DFT results

Q: What does PET-OMat-S (machine-learned potential) give for Ag2IrY3 in P-3m1, #164?
A: The V/N is 22.5 Å^3/atom.

Q: What does PBEsol give for a neutral Al vacancy (next to 4 As) in Ga2Al2PAs3 in Amm2 (32-atom cell, from the pure elements)?
A: The defect formation energy is 3.58 eV.

Task: estimate the SOGGA11 result for a neutral Rh vacancy (site 3 of 3) in Ga3Rh2Ru in P-3m1, #164 (relative to the pure elements, supercell of 36 atoms) (remark: doubtful: it includes the strain energy of another functional's geometry).
Answer: defect formation energy 1.18 eV

Q: What does HSE06 give for neutral antisite Sb on the Ga sublattice (next to 1 In, 1 P and 2 Sb) in Ga3In3P4Sb2 in P1, #1 (relative to the pure elements, supercell of 36 atoms) (remark: doubtful: it includes the strain energy of another functional's geometry)?
A: The defect formation energy is 1.42 eV.

Task: estimate the HSE06 result for Li substituting for Zn in CaAu2AgZn2 in P-3m1 (1 in 12).
Answer: substitutional energy -0.19 eV

Task: estimate the PBEsol result for the (110) surface of Mg3PtAu2 in P4/mmm (11.2 Å film) (remark: doubtful).
Answer: near-Fermi-level density of states (DOS, window half-width ≈ 0.2 eV) 0.349 states/eV per atom

Q: What does PBEsol+DMFT give for a (001)-oriented film of Al3Mn4 (~10 Å thick ({100} of the parent cubic lattice), outermost Al replaced by Ga)?
A: The maximum dynamically screened moment of a d shell in the paramagnetic state is 0.953 μB, the highest instantaneous on-site magnetic moment of the d electrons is 2.192 μB and the quasiparticle mass enhancement 1/Z is 1.851.

Task: estimate the HSE06 result for a (100) slab of CoFeNi3 in I4mm, #107 (film 6.1 angstroms in thickness) (remark: doubtful: the cells may be in different spin or electronic states, so their differences needn't come from the stated change).
Answer: magnetic moment per atom 1.57 Bohr magnetons per atom

Task: estimate the r²SCAN+D3(BJ) result for As substituting for Se (site 4 of 5) in Mo3VS3Se5 in P3m1 (1 in 15).
Answer: unit-cell edge length a 3.260 Å, lattice parameter c 25.12 Å, mean distance between the dopant and its 3 nearest neighbours 2.517 Å and relative change in volume per atom -0.470 %

Q: What does r2SCAN give for a (010) slab of AsSb5Y6 in C2/m, #12 (film 19.3 angstroms in thickness)?
A: The mean NN distance is 2.997 Å, the film thickness (nucleus to nucleus) is 17.75 Å and the shortest interatomic distance is 2.823 Å.

Q: What does PBEsol give for Cl substituting for F in BaRhF6 in R-3m (1 in 18)?
A: The near-Fermi-level density of states (DOS, window half-width ≈ 0.4 eV) is 0.637 states/eV per atom, the spin polarization near the Fermi level is -51.58 %, the total spin moment ms of the cell is 3 μB and the largest on-site spin moment is 0.580 μB.

Q: What does MS2 give for Fe-site Mo in CuFeGe4 in Fmmm, #69 (1-in-4 replacement)?
A: The near-Fermi-level density of states (DOS, window half-width ≈ 0.4 eV) is 0.442 states/eV per atom.